First-principles data

Crystal, Space group, Case, Theory, Remark, Conduction band minimum below the vacuum level [eV]
Ag₂GeSSe₂(100), #36, 12.1 Å film, DFT (PBEsol), -, 4.62
MgI₂, #156, "2D form, 1 layer", GAM, -, 2.61
ordered GeSe₀.₅Te₀.₅, #11, "2D form, 2 layers", optPBE-vdW, -, 3.98
SiS, #36, "2D form, 1 layer", rVV10, -, 4.71
Rb₂LiRhBr₆(101̄0), #164, 18.9 Å film, r2SCAN+rVV10, -, 3.83
CuS2C2O6F6, P-1, "sheet, 1 layer", r2SCAN+D4, -, 5.91
CaF₂(311), #225, 11.5 Å film, DFT (PBEsol), -, 1.45
NaLiSeO₄(100), #82, 10.5 Å film, DFT (PBEsol), -, 3.64
ZrSe₂Cl₂, #12, "2D form, 2 layers", r2SCAN+D3(BJ), -, 4.50
Ba₄SbTe₂Br(100), #139, 10.3 Å film, HSE06 hybrid DFT, -, 2.20
Rb₂ZnAsH(100), #11, 13.4 Å film, HSE06 hybrid DFT, -, 0.75
K₄ZnSb₂(112̄0), #166, 5.9 Å film, r2SCAN+rVV10, -, 1.33
CaLa₂ThN₄(100), #139, 7.7 Å film, r2SCAN+D4, -, 1.37
AgZn₂GaS₄, -, "thin (100)-oriented layer, about 11 Å thick ({110} on the underlying tetragonal axes), with Te for the outermost S", r2SCAN meta-GGA, -, 4.23
MoSeTe, -, "tellurium-site phosphorus (PTe) in a sheet, 1 in 12", HSE06 hybrid DFT, doubtful, 4.69
GaAl₂PSb₂(010), #8, 4.2 Å film, r2SCAN meta-GGA, -, 3.65
ordered GeS₀.₂₅Se₀.₅Te₀.₂₅, #6, "2D form, 3 layers", DFT-LDA, doubtful, 3.83
ordered Cd₀.₈Hg₀.₂S₀.₆Te₀.₄(010), #8, 6.5 Å film, HSE06 hybrid DFT, -, 3.72
AgCdInS₃(010), #8, 8.1 Å film, r2SCAN meta-GGA, -, 4.34
RbGaPH, P3m1, "(11-20) surface, 3.9 Å film", HSE06 hybrid DFT, -, 1.14
Hf3Zr2Se10, C2/m, "sheet, 2 layers", r2SCAN+D3(BJ)-ATM, -, 5.11
Ag₂SiAs₂(110), #122, 14.4 Å film, r2SCAN meta-GGA, -, 4.05
Ga₂NP(110), #26, 9.1 Å film, HISS, -, 3.42
BaSn5Te6, C2/m, "(010) surface, 13.6 Å film", DFT (PBEsol), -, 4.37